Simulation summary

Formula, Symmetry, System, Method, Remark, Result, experiment
Mn2ZrWO8, Cmmm, -, PBEsol, not the ground state, net magnetic moment μ 0.67 μ_B/atom, -
ordered In₀.₅Ga₀.₅Te, "P3̄m1, no. 164", "two-dimensional structure, 1 monolayer", LDA, doubtful: it includes the strain energy of another functional's geometry, heat of formation -0.22 eV per atom, -
Ag₃BiO₄, "P4̄3n, no. 218", -, r2SCAN, -, mass density 8.582 g/cc; mean NN distance 2.210 angstrom; length of lattice vector a 6.135 angstrom; Bi–neighbour distance averaged over the 4 closest atoms 2.355 angstrom, -
Ag2ZnIn2S5, Cm, "(010) surface, 7.9 Å film", HSE06, -, "calculated direct gap Eg,dir 2.044 eV", -
PtTeY₂, "R3̄m, no. 166", -, SevenNet-0 (machine-learned potential), -, heat of formation -1.33 eV per atom, -
GeO₁₂SnW₂Zn₂, "P3̄, no. 147", -, HSE06, doubtful: it includes the strain energy of another functional's geometry, mixing energy relative to ZnSnWO₆ and ZnGeWO₆ in the P3̄1c structure -0.207 meV per atom, -
Fe₂RhZr₃ (101), "P4/mmm, no. 123", film thickness 12.0 Å, r2SCAN, -, work function 3.58 eV, -
Ra2Sn, Fm-3m, "(110) surface, 9.0 Å film", HSE06, doubtful: this k-mesh is coarse for a metal, work function 2.89 eV, -
Cl₆LiTiTl₂, -, "(101̄0) thin film, ~12 Å thick, indexed on the ordered crystal's axes, outermost Cl replaced by Br", r2SCAN, -, valence band maximum below the vacuum level 4.76 eV, -
Al₅Ge, "Cmmm, no. 65", "Ge_Al× center (site 3 of 3), Al-rich environment, 36 atoms per supercell", optB86b-vdW, doubtful: it includes the strain energy of another functional's geometry, energy of formation -0.01 eV, -
β-cristobalite-type germanium oxide (110), "I4̄2d, no. 122", film thickness 7.2 Å, LDA, doubtful: it includes the strain energy of another functional's geometry, γ_surf 1.63 J/m^2, -
Hf₄Ir₄Mo₃WZr₄, "P4̄3m, no. 215", -, r2SCAN+SOC, -, volume per atom 17.7 Å3/atom, -
Cr₅V₃, "Cmmm, no. 65", "Va_Cr× center (site 3 of 3), V-rich environment, 32 atoms per supercell", PBEsol, -, energy of formation 3.01 eV, -
Sc5CuSe5S3, Cm, -, PBEsol, -, mixing energy relative to Sc₅CuS₈ and Sc₅CuSe₈ in the F4̄3m structure -1.175 meV per atom; hole eff. mass (directional harmonic avg.) 0.812 mₑ, -
disilicon carbide, "P2/m, no. 10", "Vac_C× center (next to 1 C), Si-rich environment, 24 atoms per supercell", HSE06, doubtful: it includes the strain energy of another functional's geometry, energy of formation 3.47 eV, -
Ag₂CdS₃SeSi (010), "Cm, no. 8", film thickness 11.7 Å, HSE06, -, "calculated direct gap Eg,dir 2.319 eV", -
LaPtCu4, F-43m, "neutral La vacancy, 24-atom cell", HSE06, -, density of states within about 0.4 eV of the Fermi energy 0.336 states/eV per atom, -
B₂C₂Sr (100), "P4/mbm, no. 127", film thickness 13.5 Å, r2SCAN+D3(BJ)-ATM+SOC, -, "calculated direct gap Eg,dir 0.784 eV", -
Ag₂BaSe₂SiTe₂, "Fmm2, no. 42", -, PBEsol+SOC, doubtful: the gap is so narrow that the bands may be inverted, average electron effective mass 0.14 mₑ, -
zinc-blende ZnS, F-43m, "Si substituting for Zn, 1 in 16", HSE12s, doubtful, calculated widest DOS gap near the Fermi level EF 1.855 eV, "undoped ZnS (β, F-43m): band gap = 3.6 eV (0 K)"
As₄HfNbTi₄Zr₂, "Amm2, no. 38", -, SCAN, -, density of states within about 0.4 eV of the Fermi energy 0.574 states/eV per atom, -
distrontium cuprate, "Immm, no. 71", -, vdW-DF-C09, -, density of states within about 0.4 eV of the Fermi energy 0.126 states/eV per atom, -
BeCu2Cl4, I-42m, -, r2SCAN, -, length of lattice vector a 5.377 angstrom; unit-cell edge length c 9.713 angstrom, -
Cd₄FeOSe₄, "I4̄, no. 82", -, PBEsol, -, density of states within about 0.4 eV of the Fermi energy 0.313 states/eV per atom; spin polarisation in the vicinity of the Fermi level -93.96 %; maximum spin magnetic moment on a single atom 3.201 μB, -